* PtZnSi (Pnma): r2SCAN meta-GGA unscreened intraband plasma energy 4.44 eV, minimum unscreened ħω_p over polarizations 3.74 eV, energy of the lowest plasmon mode 18.05 eV, −Re(ε)/Im(ε) at a wavelength of 633 nm 0.05, αs (opaque sample) 42 %, daylight transmittance of a 10 nm film 23 %
* scandium monogermanide (ScGe) (Cmcm): r2SCAN meta-GGA Sc 3d partial density of states at the Fermi level per eV per Sc atom 0.71, Ge 4s partial density of states at the Fermi level per eV per Ge atom 0.005, Ge 4p partial density of states at the Fermi level per eV per Ge atom 0.19
* La₂CoPtGe₄ (Amm2): r2SCAN meta-GGA electronic density of states at the Fermi level N(EF) 0.41 per eV per atom
* Pt₂HfO₆ (P-31m): r2SCAN meta-GGA principal component of the electric field gradient at the hafnium site -0.83 ×10²¹ V/m², Hf-site field-gradient asymmetry parameter 0.00, Hf NQCC (absolute value) 67.5 MHz, highest nuclear quadrupole resonance frequency of hafnium 14.5 MHz, principal component of the electric field gradient at the oxygen site -14.0 ×10²¹ V/m², O-site field-gradient asymmetry parameter 0.26
* MgIn₆Bi₂ (C2/c): r2SCAN+rVV10 electronic density of states at the Fermi level N(EF) 0.41 per eV per atom
* ScZr₂P₂ (P4/mbm): r2SCAN meta-GGA unscreened intraband plasma energy 1.99 eV, minimum unscreened ħω_p over polarizations 1.45 eV, energy of the lowest plasmon mode 18.34 eV, αs (opaque sample) 49 %, daylight transmittance of a 10 nm film 26 %, energy width ΔE of the hyperbolic window 0.00 eV
* C₁₄H₂₆AuF₆N₁₀Ni₂O₄P (P-1): r2SCAN+rVV10 absolute value of the spin moment μS at the Ni site (SOC included) 1.60 μ_B
* Ca₂CuSi₂ (C2/m): r2SCAN meta-GGA modulus of elasticity in shear 46.1 GPa, E 111 GPa, Poisson's ratio 0.20, density 3.25 g/cc, B 60.4 GPa, universal anisotropy factor AU 0.22
* Sc₂Ir₅GeSi₂ (P4/mbm): r2SCAN meta-GGA R at λ = 450 nm 43 %, R at λ = 550 nm 47 %, R at λ = 633 nm 52 %, R at λ = 650 nm 54 %
* rubinite (Ca₃Ti₂Si₃O₁₂): HSE06 hybrid DFT calculated lowest direct bandgap 3.12 eV
* PaCo₆Si₄ (P-6m2): r2SCAN meta-GGA mean Bader atomic volume of protactinium 18.2 Å³, mean Bader atomic volume of cobalt 11.7 Å³, mean Bader atomic volume of silicon 11.4 Å³
* C4H6N2O4S (P-1): r2SCAN+rVV10 ΔEf -0.5 eV/atom